Calculated properties

reaction Ru(Me-amd)(CO)* → Ru(CO)* + Me-amd* on Ru(10-11), Me-amd: N,N'-dimethylacetamidinate / harmonic transition-state theory on optB88-vdW//rev-vdW-DF2 (remark: the same calculation in rev-vdW-DF2 missed its lab check on barriers; close to its periodic image, so may depend on the cell's size) / log10 of the forward rate constant in s⁻¹ at 200 °C: 10.6 / log10 of the forward rate constant in s⁻¹ at 300 °C: 11.3 / log10 of the forward rate constant in s⁻¹ at 400 °C: 11.8
the reaction Co(acac)2* + H* → Co(acac)* + Hacac* on Co/Si-terminated CoSi(100), Hacac: acetylacetone (enol), acac: acetylacetonate / harmonic transition-state theory on RPBE//rev-vdW-DF2 (remark: DFT didn't follow the whole path) / common logarithm of the rate constant of the forward reaction in s⁻¹ per site, at 200 °C and unit coverages: 2.0 / common logarithm of the rate constant of the forward reaction in s⁻¹ per site, at 300 °C and unit coverages: 4.2 / common logarithm of the rate constant of the forward reaction in s⁻¹ per site, at 400 °C and unit coverages: 5.7 / log10 of the reverse rate coefficient in s⁻¹ per surface site at 300 °C, for unit coverages of the reacting species: 3.5
the reaction cyclo[CH(SiCl2)CHCHCHCH]* → (Cp)* + SiCl2* on Si-terminated C49-TiSi2(021) (axes a < c < b) / harmonic transition-state theory on optB88-vdW//rev-vdW-DF2 (remark: the same calculation in rev-vdW-DF2 missed its lab check on barriers) / log10 of the forward rate constant in s⁻¹ at 200 °C: 7.3 / log10 of the forward rate constant in s⁻¹ at 300 °C: 8.4 / log10 of the forward rate constant in s⁻¹ at 400 °C: 9.2 / log10 of the reverse rate coefficient in s⁻¹ per surface site at 300 °C, for unit coverages of the reacting species: 7.3
the reaction Ta(N(CH3)2)2(NH3)* → Ta(N(CH3)2)(NH3)* + N(CH3)2* on N-terminated ε-TaN(10-11) / harmonic transition-state theory on r2SCAN+rVV10//rev-vdW-DF2 (remark: the same calculation in rev-vdW-DF2 missed its lab check on barriers; close to its periodic image, so may depend on the cell's size) / log10 of the forward rate constant in s⁻¹ at 200 °C: 4.3 / log10 of the forward rate constant in s⁻¹ at 300 °C: 5.9 / log10 of the forward rate constant in s⁻¹ at 400 °C: 7.1 / log10 of the reverse rate coefficient in s⁻¹ per surface site at 300 °C, for unit coverages of the reacting species: 3.5
dissociation of adsorbed MoCl₄ into adsorbed MoCl₃ and Cl on Cl-precovered Mo(110) (8.0 Cl atoms per nm²), 1.12 nm² cell / harmonic transition-state theory on RPBE//rev-vdW-DF2 (remark: the layer rearranges into a higher form than its reference, and a lower one may exist; an adsorbed state may be short-lived; the barrier may be far too high, as the path may not begin at the reactant's lowest pose; may be too fast, as any rise to the separated fragments isn't counted; the reactant is unbound in this method, so this means little) / log10 of the forward rate constant in s⁻¹ at 200 °C: 9.3 / log10 of the forward rate constant in s⁻¹ at 300 °C: 10.0 / log10 of the forward rate constant in s⁻¹ at 400 °C: 10.4
H₂O* + I* → HI* + OH* on Si-terminated CoSi₂(111) / harmonic transition-state theory on RPBE//rev-vdW-DF2 (remark: no saddle, and the path may rise further) / common logarithm of the rate constant of the forward reaction in s⁻¹ per site, at 200 °C and unit coverages: 6.9 / common logarithm of the rate constant of the forward reaction in s⁻¹ per site, at 300 °C and unit coverages: 7.8 / common logarithm of the rate constant of the forward reaction in s⁻¹ per site, at 400 °C and unit coverages: 8.4 / log10 of the reverse rate coefficient in s⁻¹ per surface site at 300 °C, for unit coverages of the reacting species: 11.7
elementary reaction chain-C6* → CCCCC* + C* over Ir(111), chain-C6: a chain of bare carbon atoms / harmonic transition-state theory on RPBE//rev-vdW-DF2 / log10 of the forward rate constant in s⁻¹ at 200 °C: -2.7 / log10 of the forward rate constant in s⁻¹ at 300 °C: 0.1 / log10 of the forward rate constant in s⁻¹ at 400 °C: 2.0 / log10 of the reverse rate coefficient in s⁻¹ per surface site at 300 °C, for unit coverages of the reacting species: 0.7
Ni(CH₂CHCH₂)* → Ni* + CH₂CHCH₂* step on silicon-terminated NiSi₂(111) / harmonic transition-state theory on r2SCAN+rVV10//rev-vdW-DF2 (remark: the same calculation in rev-vdW-DF2 missed its lab check on barriers; the saddle is mainly another motion than the bond's breaking) / log10 of the forward rate constant in s⁻¹ at 200 °C: 2.3 / log10 of the forward rate constant in s⁻¹ at 300 °C: 4.1 / log10 of the forward rate constant in s⁻¹ at 400 °C: 5.4 / log10 of the reverse rate coefficient in s⁻¹ per surface site at 300 °C, for unit coverages of the reacting species: 7.7
decomposition of adsorbed CH₂CHC to adsorbed CHCHC and adsorbed H on the silicon-terminated (101̄1) face of hexagonal MoSi₂ / harmonic transition-state theory on RPBE//rev-vdW-DF2 / log10 of the forward rate constant in s⁻¹ at 200 °C: 6.2 / log10 of the forward rate constant in s⁻¹ at 300 °C: 7.4 / log10 of the forward rate constant in s⁻¹ at 400 °C: 8.2 / log10 of the reverse rate coefficient in s⁻¹ per surface site at 300 °C, for unit coverages of the reacting species: 5.4
dissociation of adsorbed CCCHCCF into CCCHCC* and F* on Al-terminated θ-CuAl₂(001) / harmonic transition-state theory on rev-vdW-DF2 (remark: this method missed its lab check on barriers) / log10 of the forward rate constant in s⁻¹ at 200 °C: 9.0 / log10 of the forward rate constant in s⁻¹ at 300 °C: 9.6 / log10 of the forward rate constant in s⁻¹ at 400 °C: 10.1 / log10 of the reverse rate coefficient in s⁻¹ per surface site at 300 °C, for unit coverages of the reacting species: -3.8
*CH₃C(CH₂)N → *CH₃C(CH)N + *H on Mo₃Si(110) (Si-terminated) / harmonic transition-state theory on RPBE//rev-vdW-DF2 / log10 of the forward rate constant in s⁻¹ at 200 °C: 3.8 / log10 of the forward rate constant in s⁻¹ at 300 °C: 5.4 / log10 of the forward rate constant in s⁻¹ at 400 °C: 6.5 / log10 of the reverse rate coefficient in s⁻¹ per surface site at 300 °C, for unit coverages of the reacting species: 6.7
reaction RuCp2* → Ru(cyclo[CCHCHCHCH])(Cp)* + H* on Al-terminated RuAl(100) / harmonic transition-state theory on RPBE//rev-vdW-DF2 (remark: the barrier may be too low, as DFT didn't follow the whole path; the reactant is unbound in this method, so this means little) / log10 of the forward rate constant in s⁻¹ at 200 °C: -0.1 / log10 of the forward rate constant in s⁻¹ at 300 °C: 2.0 / log10 of the forward rate constant in s⁻¹ at 400 °C: 3.6
the reaction CCHC* → CHC* + C* on Rh(111) precovered with 13.9 O per nm², 1.01 nm² cell / harmonic transition-state theory on RPBE//rev-vdW-DF2 (remark: the surface itself rearranges; the layer rearranges into a higher form than its reference, and a lower one may exist; an adsorbed state may be short-lived; the saddle has no imaginary mode on a rigid slab; the barrier may be too low, as DFT didn't follow the whole path) / log10 of the forward rate constant in s⁻¹ at 200 °C: -6.5 / log10 of the forward rate constant in s⁻¹ at 300 °C: -2.9 / log10 of the forward rate constant in s⁻¹ at 400 °C: -0.4
reaction Ti(N(CH3)2)2(NH)Cl2* → Ti(N(CH3)2)2(NH)Cl* + Cl* on N/Ti-terminated TiN(100) / harmonic transition-state theory on optB88-vdW//rev-vdW-DF2 (remark: the same calculation in rev-vdW-DF2 missed its lab check on barriers) / log10 of the forward rate constant in s⁻¹ at 200 °C: 7.1 / log10 of the forward rate constant in s⁻¹ at 300 °C: 8.2 / log10 of the forward rate constant in s⁻¹ at 400 °C: 8.9 / log10 of the reverse rate coefficient in s⁻¹ per surface site at 300 °C, for unit coverages of the reacting species: 5.9
*SiCl₂CH₃ → *SiClCH₃ + *Cl on TaSi₂(101̄2) (Si-terminated) / harmonic transition-state theory on r2SCAN+rVV10//rev-vdW-DF2 (remark: the same calculation in rev-vdW-DF2 missed its lab check on barriers) / log10 of the forward rate constant in s⁻¹ at 200 °C: 10.3 / log10 of the forward rate constant in s⁻¹ at 300 °C: 10.7 / log10 of the forward rate constant in s⁻¹ at 400 °C: 10.9 / log10 of the reverse rate coefficient in s⁻¹ per surface site at 300 °C, for unit coverages of the reacting species: 7.3
CHC + O → C2 + OH reaction with all species adsorbed on Pt(111) / harmonic transition-state theory on RPBE//rev-vdW-DF2 / common logarithm of the rate constant of the forward reaction in s⁻¹ per site, at 200 °C and unit coverages: -1.1 / common logarithm of the rate constant of the forward reaction in s⁻¹ per site, at 300 °C and unit coverages: 1.4 / common logarithm of the rate constant of the forward reaction in s⁻¹ per site, at 400 °C and unit coverages: 3.2 / log10 of the reverse rate coefficient in s⁻¹ per surface site at 300 °C, for unit coverages of the reacting species: 8.3
the reaction CH3CH(CH3)NC* + O* → CH3CH(CH2)NC* + OH* on Ni(111) / harmonic transition-state theory on RPBE//rev-vdW-DF2 / common logarithm of the rate constant of the forward reaction in s⁻¹ per site, at 200 °C and unit coverages: -7.1 / common logarithm of the rate constant of the forward reaction in s⁻¹ per site, at 300 °C and unit coverages: -3.7 / common logarithm of the rate constant of the forward reaction in s⁻¹ per site, at 400 °C and unit coverages: -1.4 / log10 of the reverse rate coefficient in s⁻¹ per surface site at 300 °C, for unit coverages of the reacting species: 5.3
the reaction H2* + Cl* → HCl* + H* on Mo/N-terminated β-Mo2N(001) / harmonic transition-state theory on rev-vdW-DF2 (remark: this method missed its lab check on barriers) / common logarithm of the rate constant of the forward reaction in s⁻¹ per site, at 200 °C and unit coverages: -2.6 / common logarithm of the rate constant of the forward reaction in s⁻¹ per site, at 300 °C and unit coverages: 0.4 / common logarithm of the rate constant of the forward reaction in s⁻¹ per site, at 400 °C and unit coverages: 2.4 / log10 of the reverse rate coefficient in s⁻¹ per surface site at 300 °C, for unit coverages of the reacting species: 12.5
conversion of PtCl₂(CO)₂* + H* into PtCl(CO)₂* + HCl* on the Si-terminated PtSi(011) slab (bulk cell with b < a < c) / harmonic transition-state theory on RPBE//rev-vdW-DF2 (remark: a pose with a barely broken bond is lower; further bonds break past the saddle) / common logarithm of the rate constant of the forward reaction in s⁻¹ per site, at 200 °C and unit coverages: 6.4 / common logarithm of the rate constant of the forward reaction in s⁻¹ per site, at 300 °C and unit coverages: 7.6 / common logarithm of the rate constant of the forward reaction in s⁻¹ per site, at 400 °C and unit coverages: 8.5
the reaction IrI* → Ir* + I* on Si-terminated IrSi(011) (axes b < a < c) / harmonic transition-state theory on r2SCAN+rVV10//rev-vdW-DF2 (remark: the same calculation in rev-vdW-DF2 missed its lab check on barriers) / log10 of the forward rate constant in s⁻¹ at 200 °C: 6.1 / log10 of the forward rate constant in s⁻¹ at 300 °C: 7.2 / log10 of the forward rate constant in s⁻¹ at 400 °C: 8.0 / log10 of the reverse rate coefficient in s⁻¹ per surface site at 300 °C, for unit coverages of the reacting species: 12.6
reaction step RhCl(PF₃)₂* + Al(N(CH₃)₂)2* → Rh(PF₃)₂* + Al(N(CH₃)₂)2Cl* on RhAl(110) with both Al and Rh in the terminating layer / harmonic transition-state theory on RPBE//rev-vdW-DF2 (remark: only an estimate, as no saddle converged; further bonds break past the saddle) / common logarithm of the rate constant of the forward reaction in s⁻¹ per site, at 200 °C and unit coverages: -2.8 / common logarithm of the rate constant of the forward reaction in s⁻¹ per site, at 300 °C and unit coverages: 0.0 / common logarithm of the rate constant of the forward reaction in s⁻¹ per site, at 400 °C and unit coverages: 2.0 / log10 of the reverse rate coefficient in s⁻¹ per surface site at 300 °C, for unit coverages of the reacting species: -8.6
reaction Al(CH3)3* → Al(CH3)2* + CH3* on Al/Ni-terminated NiAl(110) precovered with 5.3 CH3 per nm², 0.94 nm² cell / harmonic transition-state theory on optB88-vdW//rev-vdW-DF2 (remark: the same calculation in rev-vdW-DF2 missed its lab check on clean surfaces' barriers; the saddle has no imaginary mode on a rigid slab; may be too fast, as any rise to the separated fragments isn't counted) / log10 of the forward rate constant in s⁻¹ at 200 °C: 10.4 / log10 of the forward rate constant in s⁻¹ at 300 °C: 10.8 / log10 of the forward rate constant in s⁻¹ at 400 °C: 11.0 / log10(reaction probability per collision from the gas) at 300 °C, site blocking by the layer ignored: -0.1
CNH* → NH* + C* on Al-terminated γ-TiAl(110) / harmonic transition-state theory on RPBE//rev-vdW-DF2 / log10 of the forward rate constant in s⁻¹ at 200 °C: 5.4 / log10 of the forward rate constant in s⁻¹ at 300 °C: 6.7 / log10 of the forward rate constant in s⁻¹ at 400 °C: 7.6 / log10 of the reverse rate coefficient in s⁻¹ per surface site at 300 °C, for unit coverages of the reacting species: -0.9
elementary step Ta(CO)₄* + * → Ta(CO)₃* + CO* on Al-terminated Al₃Ta(110) / harmonic transition-state theory on r2SCAN+rVV10//rev-vdW-DF2 (remark: the same calculation in rev-vdW-DF2 missed its lab check on barriers) / log10 of the forward rate constant in s⁻¹ at 200 °C: 6.8 / log10 of the forward rate constant in s⁻¹ at 300 °C: 7.9 / log10 of the forward rate constant in s⁻¹ at 400 °C: 8.7 / log10 of the reverse rate coefficient in s⁻¹ per surface site at 300 °C, for unit coverages of the reacting species: 9.7